DFT results

- gas-phase reaction HMe-amd → CH3NC(CH3)NH + CH3, HMe-amd: N,N'-dimethylacetamidine: a collision-limit estimate on CCSD(T)//PBE0-D3(BJ) with Lindemann falloff (remark: not checked against measurements) log10 of an upper bound on the rate constant in s⁻¹ (300 °C, in 100 Pa of N2) -11.1
- gas-phase reaction tmeda → 2 CH3N(CH2)CH3, tmeda: tetramethylethylenediamine: a collision-limit estimate on ωB97M(2)//PBE0-D3(BJ) with Lindemann falloff (remark: not checked against measurements) log10 of an upper bound on the rate constant in s⁻¹ (300 °C, in 100 Pa of N2) -6.6
- gas-phase reaction HMe-amd → CH3NHC(CH3)N + CH3, HMe-amd: N,N'-dimethylacetamidine: a collision-limit estimate on ωB97M(2)//PBE0-D3(BJ) with Lindemann falloff (remark: not checked against measurements) log10 of an upper bound on the rate constant in s⁻¹ (300 °C, in 100 Pa of N2) -10.8
- gas-phase reaction CH3C(CH3)NCCH → CH3C(CH2)NCCH + H: a collision-limit estimate on ωB97M-V//PBE0-D3(BJ) with Lindemann falloff (remark: not checked against measurements) log10 of an upper bound on the rate constant in s⁻¹ (300 °C, in 100 Pa of N2) -16.5
- the gas-phase reaction Ru(C2H5)Cp(CO)2 → RuHCp(CO)2 + C2H4: transition-state theory on ωB97M-V//PBE0-D3(BJ) with Lindemann falloff (remark: this method missed its lab check on main-group rates; a bond opens before this saddle, over an unknown barrier) log10 of an upper bound on the rate constant in s⁻¹ (300 °C, in 100 Pa of N2) -5.0
- gas-phase reaction ZrBr4 → ZrBr3 + Br: a collision-limit estimate on ωB97M(2)//PBE0-D3(BJ) with Lindemann falloff (remark: not checked against measurements) log10 of an upper bound on the rate constant in s⁻¹ (300 °C, in 100 Pa of N2) -20.1
- gas-phase reaction Al(C2H5)2I → Al(C2H5)2 + I: a collision-limit estimate on r²SCAN-D4//PBE0-D3(BJ) with Lindemann falloff (remark: not checked against measurements) log10 of an upper bound on the rate constant in s⁻¹ (300 °C, in 100 Pa of N2) -15.7
- the gas-phase reaction cyclo[C(C(CH3)2)CHCHC(CH2)CHCH] → cyclo[C(C(CH2)(CH3))CHCHC(CH2)CHCH] + H: a collision-limit estimate on CCSD(T)//PBE0-D3(BJ) with Lindemann falloff (remark: not checked against measurements) log10 of an upper bound on the rate constant in s⁻¹ (300 °C, in 100 Pa of N2) -9.4
- gas-phase reaction IrCl(CO)3 → IrCl(CO)2 + CO: a collision-limit estimate on r²SCAN-D4//PBE0-D3(BJ) with Lindemann falloff (remark: not checked against measurements) log10 of an upper bound on the rate constant in s⁻¹ (300 °C, in 100 Pa of N2) 2.2
- gas-phase reaction Al(iPr-amd)Cl2 → Al(CH3)Cl2 + CH3CH(CH3)NCNCH(CH3)CH3, iPr-amd: N,N'-diisopropylacetamidinate: transition-state theory on ωB97M-V//PBE0-D3(BJ) with Lindemann falloff (remark: this method missed its lab check on main-group rates; the saddle lies below the separated products; a bond opens before this saddle, over an unknown barrier) log10 of an upper bound on the rate constant in s⁻¹ (300 °C, in 100 Pa of N2) -9.9
- gas-phase reaction Al(CH3CH(CH2)CH3)F2 → Al(CH3CH(CH2)CH3)F + F: a collision-limit estimate on ωB97M-V//PBE0-D3(BJ) with Lindemann falloff (remark: not checked against measurements) log10 of an upper bound on the rate constant in s⁻¹ (300 °C, in 100 Pa of N2) -43.0
- gas-phase reaction H2O2 → 2 OH: a collision-limit estimate on ωB97M-V//PBE0-D3(BJ) with Lindemann falloff (remark: not checked against measurements) log10 of an upper bound on the rate constant in s⁻¹ (300 °C, in 100 Pa of N2) -8.1